Simulation summary

A neutral missing Sn atom in tetragonal TiNb2Sn (P4_2/mmc) (32-atom cell, μi = μi(pure element)) was studied in r2SCAN+SOC (remark: doubtful: it includes the strain energy of another functional's geometry), where its formation enthalpy equals 4.41 eV.
The (100) surface of TaNb6Mo2 (C2/m) (9.7 Å film) was studied in r2SCAN+SOC, where its DOS near EF (about ±0.2 eV) equals 0.941 states/eV per atom.
Within PBEsol, a neutral missing Pt atom in tetragonal BaPtAl6 (P4/mmm) (32-atom host supercell) is found to have a DOS near EF (about ±0.4 eV) of 0.320 states/eV per atom.
Within SevenNet-0+D3(BJ) (machine-learned potential), a neutral H vacancy (site 3 of 4) in AgCN4H4 (P-1) (40-atom cell, from the pure elements) is found to have a formation enthalpy of 1.15 eV.
The (100) face of tetragonal Li2PbGeSe4 (I-42m) (thickness t = 10.3 Å) was studied in optPBE-vdW, where its IP equals 6.00 eV.
Within r2SCAN, a neutral Ga antisite on the Zn site in tetragonal LiZn2GaSe4 (I-42m) (40-atom cell, μi = μi(pure element)) is found to have a formation enthalpy of 1.59 eV.
The (001) face of cubic zirconium dodecaboride (ZrB12) (Fm-3m) (thickness t = 3.7 Å) was studied in PBEsol, where its surface energy σ equals 3.90 J m-2.
Within HSE06, Ta3NbZn4 (I4mm) is found to have a DOS near EF (about ±0.4 eV) of 0.630 states/eV per atom and an energy relative to the composition-weighted average of TaZn and NbZn in their P4/nmm forms of -1.493 meV per atom.
The (311) face of L1₂-ordered Pt3Ag (thickness t = 5.9 Å) was studied in HSEsol, where its E_vac − EF equals 5.16 eV.
Within r2SCAN, substitutional Pd on the Si site in chalcopyrite magnesium silicon diphosphide (I-42d) (site fraction 1/16) is found to have a net μ_spin per cell of 2 μ_B and a largest local magnetic moment (spin contribution) of 0.400 μ_B.
Within PET-OMat-S (machine-learned potential), the (101) surface of V8Pt (I4/mmm) (8.6 Å film) is found to have a surface energy σ of 2.59 J m-2.
The (110) surface of RbNa2Bi (Fm-3m) (14.1 Å film) was studied in HISS, where its theoretical band-gap energy equals 0.46 eV.
A neutral Pu antisite on the Sr site in rhombohedral SrPuO4 (R-3m) (24-atom cell, μi = μi(pure element)) was studied in r2SCAN (remark: doubtful: it includes the strain energy of another functional's geometry), where its formation enthalpy equals -4.91 eV.
Within v2-sregTM, Hf substituting for Zr in ZrPdAg (P4/nmm) (1 in 8) is found to have a DOS near EF (about ±0.4 eV) of 0.630 states/eV per atom.
Within r2SCAN+D3(BJ), a sheet of Sb3AsSe6 (P21/m) (2 layers) is found to have a hole effective mass mh* harmonically averaged over directions of 1.055 m₀.
Within MACE-MPA-0 (machine-learned potential), tetragonal Ac4Ag4O4SeS3 (I4mm) is found to have a volume of 20.5 Å^3/atom.
InGa3Se4Te4 (P1) was studied in r2SCAN, where its hole effective mass mh* harmonically averaged over directions equals 0.392 m₀.
A sheet of GaAlSeS (P3m1) (4 layers) was studied in LDA (remark: doubtful), where its electron affinity equals 3.68 eV.
orthorhombic Pt3AgO6 (Cmmm) was studied in MACE-MPA-0 (machine-learned potential), where its incompressibility equals 165 GPa.
Within r2SCAN, monoclinic K2Mn3S4 (P2/c) (remark: not the ground state) is found to have an a of 7.288 Å, a b-axis lattice constant of 5.998 Å and a unit-cell edge length c of 11.04 Å.
Within HSE06, monoclinic In6PSb5 (C2) is found to have a theoretical band-gap energy of 0.32 eV.
orthorhombic Ca3Rh (Pnma) was studied in r2SCAN, where its a equals 7.701 Å, its b-axis lattice constant equals 9.520 Å, its unit-cell edge length c equals 6.472 Å, its ρ_calc equals 3.124 g cm⁻³, its ⟨dNN⟩ equals 2.873 Å and its shortest interatomic distance equals 2.814 Å.
Within HSE06+D3(BJ), a 2D form of monoclinic Mo4ReS8Se2 (Cm) (1-layer) is found to have a theoretical band-gap energy of 0.00 eV.
Within HSE06, substitutional Sr on the Ca site in tetragonal CaLaPd5P2 (P4/mmm) (site fraction 1/4) is found to have a DOS near EF (about ±0.4 eV) of 0.171 states/eV per atom.